Simulation summary

Within r²SCAN+rVV10, a Ru dopant on a Fe site (Ru(Fe)) in WFeCo2 [P4/mmm] (1 in 8) (remark: doubtful: the cells may be in different spin or electronic states, so their differences needn't come from the stated change) is found to have a substitution energy of -0.4 eV.
Within r²SCAN+rVV10, a Ge dopant on a B site (Ge(B)) in Ba4B2N4O [Cmce] (1 in 8) (remark: doubtful: it includes the strain energy of another functional's geometry) is found to have a substitution energy of 4.3 eV.